First-principles data

* KNbO$_{3}$/LaGa$_{0.5}$Sc$_{0.5}$O$_{3}$, (001) orientation, at the in-plane lattice constant of SrTiO$_{3}$: a dielectric-dependent hybrid+SOC (remark: this method failed a lab check: barrier for electrons) electron barrier from the first layer into the second 3.745 eV
* Al0.0625Ga0.9375Sb/Al0.75Ga0.25Sb on Al0.6875Ga0.3125Sb(001): HSE06+SOC electron barrier from the first layer into the second 0.501 eV, hole barrier from the first layer into the second 0.344 eV, calculated first layer's gap 0.566 eV, calculated second layer's gap 1.411 eV
* Si0.4375Ge0.5625/Ge0.96875Sn0.03125 on Si0.25Ge0.75(001): HSE06+SOC electron barrier from the first layer into the second 0.184 eV, hole barrier from the first layer into the second -0.447 eV, calculated first layer's gap 0.855 eV, calculated second layer's gap 0.591 eV
* InAs/AlSb, (001) orientation, at the in-plane lattice constant of InAs$_{0.9375}$P$_{0.0625}$: HSE06+SOC electron barrier from the first layer into the second 1.331 eV, hole barrier from the first layer into the second -0.236 eV, calculated first layer's gap 0.306 eV, calculated second layer's gap 1.400 eV [measured: the interface of AlSb with InAs: conduction band offset 1.35 eV (AlSb's edge is the higher, InAs Gamma minimum to AlSb X minima); the interface of InAs with AlSb: valence band offset 0.11 eV (AlSb's edge is the higher, 300 K)]
* ZnTe/Cd0.5Mg0.5Se on GaSb(110): HSE06+SOC electron barrier from the first layer into the second -0.904 eV, hole barrier from the first layer into the second 1.190 eV, calculated first layer's gap 1.953 eV, calculated second layer's gap 2.240 eV
* In$_{0.8125}$Al$_{0.125}$Ga$_{0.0625}$Sb/In$_{0.9375}$Al$_{0.0625}$As$_{0.3125}$Sb$_{0.6875}$, (001) orientation, at the in-plane lattice constant of In$_{0.75}$Ga$_{0.25}$Sb: HSE06+SOC (remark: a layer has next to no gap) electron barrier from the first layer into the second -0.390 eV, hole barrier from the first layer into the second 0.073 eV, calculated first layer's gap 0.301 eV, calculated second layer's gap -0.016 eV
* GaP/AlAs$_{0.125}$P$_{0.875}$, (001) orientation, at the in-plane lattice constant of AlAs$_{0.125}$P$_{0.875}$: HSE06+SOC electron barrier from the first layer into the second -0.461 eV, hole barrier from the first layer into the second 0.555 eV, calculated first layer's gap 2.075 eV, calculated second layer's gap 2.169 eV
* NaNbO$_{3}$/Ca$_{0.5}$Pb$_{0.5}$SnO$_{3}$, (001) orientation, at the in-plane lattice constant of SrTiO$_{3}$: a dielectric-dependent hybrid+SOC (remark: this method failed a lab check: barrier for electrons) electron barrier from the first layer into the second 1.051 eV
* Al$_{0.1875}$Ga$_{0.8125}$As$_{0.625}$P$_{0.375}$/GaAs$_{0.8125}$P$_{0.1875}$, (001) orientation, at the in-plane lattice constant of GaAs: HSE06+SOC electron barrier from the first layer into the second -0.200 eV, hole barrier from the first layer into the second -0.160 eV, calculated first layer's gap 1.820 eV, calculated second layer's gap 1.459 eV
* GaP0.9375Sb0.0625/GaAs on GaAs(001): HSE06+SOC electron barrier from the first layer into the second -0.073 eV, hole barrier from the first layer into the second -0.148 eV, calculated first layer's gap 1.526 eV, calculated second layer's gap 1.304 eV
* In$_{0.9375}$Al$_{0.0625}$P/InAs$_{0.375}$P$_{0.625}$, (001) orientation, at the in-plane lattice constant of InP: HSE06+SOC electron barrier from the first layer into the second -0.255 eV, hole barrier from the first layer into the second -0.273 eV, calculated first layer's gap 1.483 eV, calculated second layer's gap 0.956 eV
* LaInO3/SrZrO3 on PrScO3(001): a dielectric-dependent hybrid+SOC (remark: this method failed a lab check: barrier for electrons) electron barrier from the first layer into the second 0.267 eV
* GaAs0.125P0.875/AlP on GaAs(001): HSE06+SOC electron barrier from the first layer into the second -0.402 eV, hole barrier from the first layer into the second 0.673 eV, calculated first layer's gap 1.615 eV, calculated second layer's gap 1.886 eV
* GaAs/In$_{0.3125}$Al$_{0.3125}$Ga$_{0.375}$As, (001) orientation, at the in-plane lattice constant of GaAs: HSE06+SOC electron barrier from the first layer into the second 0.022 eV, hole barrier from the first layer into the second 0.047 eV, calculated first layer's gap 1.304 eV, calculated second layer's gap 1.373 eV
* β-AlGaO$_{3}$/β-Al$_{1.5}$Ga$_{0.5}$O$_{3}$, (010) orientation, at the in-plane lattice constant of β-AlGaO$_{3}$: a dielectric-dependent hybrid+SOC electron barrier from the first layer into the second 0.406 eV, calculated first layer's gap 6.405 eV, calculated second layer's gap 6.927 eV
* PbZrO3/BaSn0.25Ti0.75O3 on PbZrO3(001): a dielectric-dependent hybrid+SOC (remark: this method failed a lab check: barrier for electrons) electron barrier from the first layer into the second -0.797 eV